Computed values

With r2SCAN, we obtain for Ru2GaGe [Fm-3m] a mean density of states in a window of roughly ±0.2 eV centred on EF of 0.510 states/eV per atom and an average vF of 5.421 10⁵ m/s.
Calculations on Mg2CdZnTe4 [P-4m2] (biaxial ε∥ = +2%, (110) plane) with r2SCAN yield a lattice constant a of 4.508 Å, a unit-cell parameter c of 13.10 Å, a theoretical density of 4.600 g cm⁻³, an average nearest-neighbor distance ⟨dNN⟩ of 2.768 Å, a minimum first-shell distance around Mg of 2.800 Å and a longest Mg–X distance (X = first-shell neighbor) of 2.808 Å.
Calculations on MgO [P63/m] with PET-OMAD-S (machine-learned potential) yield a bulk elastic modulus of 93 GPa. In experiments on MgO (periclase, Fm-3m), the bulk modulus is 160 GPa (single crystal, 298 K, adiabatic).
Calculations on cubic Cs2HfBr6 with DD-r2SCANH yield a calculated smallest direct gap of 5.970 eV.
Calculations on Zr3PbO8 [P-43m] with evGW0@r2SCAN yield a calculated E_gap of 3.76 eV.
With r2SCAN, we obtain for antiperovskite Sc3InN (-1% strain applied along the [111] axis) (remark: without LO-TO splitting) a highest phonon wavenumber at q = 0 (without LO–TO splitting) of 482 cm^-1.
Calculations on RbIn2TlSe4 [P-6m2] with PBEsol yield a bulk elastic modulus of 43 GPa.
With AFQMC, we obtain for CdZnSSe [Pmm2] a cohesive energy of 2.862 eV atom⁻¹.
With PET-OMAD-S (machine-learned potential), we obtain for Mg4GeSe3S2 [Cm] a bulk elastic modulus of 67 GPa.
With HSE06, we obtain for Al2AsSb [Pmn21] a calculated E_gap of 1.39 eV.
With PBEsol, we obtain for BaRh [P63/mmc] a mean atomic volume of 28.6 Å³ per atom.
Calculations on 3R-MoTe2 [R3m] (under 3 GPa pressure) with PBEsol on HSE06 bands with spin–orbit coupling yield a direction-averaged hole drift mobility at 300 K of 53.44 cm² V⁻¹ s⁻¹ and a basal-plane hole mobility at 300 K of 69.96 cm² V⁻¹ s⁻¹.
Calculations on SiS2 [Pna21] (-0.75% biaxial strain in the (001) plane) with HISS yield a calculated smallest direct gap of 4.921 eV, a strain energy Es of 0.579 meV/atom and a mean biaxial stress (tension positive) of -0.577 GPa.
With AM05, we obtain for Nb2NiSi2 [Immm] a mean density of states in a window of roughly ±0.2 eV centred on EF of 0.296 states/eV per atom.
Calculations on In4RhCu [I422] with MACE-MPA-0 (machine-learned potential) yield a wavenumber of the lowest-lying optical phonon at the Brillouin zone centre (negative if imaginary) of 70.54 cm^-1.
Calculations on In4Al3As2Sb5 [R3m] (+2% uniaxial strain along [0001]) with MACE-MPA-0 (machine-learned potential) yield a mean atomic volume of 31.7 Å³ per atom.
With r2SCAN, we obtain for LaCuS2 [P3m1] a wavenumber of the lowest-lying optical phonon at the Brillouin zone centre (negative if imaginary) of 50.41 cm^-1.
Calculations on BaSi6N8O [Imm2] (-2.4% biaxial strain in the (001) plane) with r2SCAN yield a longest Ba–X distance (X = first-shell neighbor) of 2.800 Å and a lattice strain Δd/d0 of the (001) planes of 1.047 %.
With PET-OMAD-S (machine-learned potential), we obtain for rock-salt BaO [Fm-3m] a ΘD (elastic) of 301.1 K. Experiment gives BaO (Fm-3m) a Debye temperature of 290.9 K (rock salt, 298 K, from elastic constants, Hill average of single-crystal elastic constants, ultrasonic pulse).
With PET-OMat-S (machine-learned potential), we obtain for ZrTiZn4 [F-43m] (+1.5% biaxial strain in the (001) plane) a mean atomic volume of 16.3 Å³ per atom.
Calculations on Nb3CoAl3Ge2 [P-62m] with HSE06 yield an E_form of -0.39 eV atom⁻¹.
With PET-MAD-S 1.6 (machine-learned potential), we obtain for GaAl2As3 [Cmc21] a bulk elastic modulus of 68 GPa.
Calculations on InGa3AlN5 [R3m] (+1.6% biaxial strain in the (0001) plane) with r2SCAN yield a wavenumber of the lowest-lying optical phonon at the Brillouin zone centre (negative if imaginary) of 70.39 cm^-1.
With PBEsol, we obtain for In4GeP2S [I-42m] (remark: doubtful: the gap is so narrow that the bands may be inverted) a directionally averaged hole effective mass (harmonic mean) of 0.068 mₑ.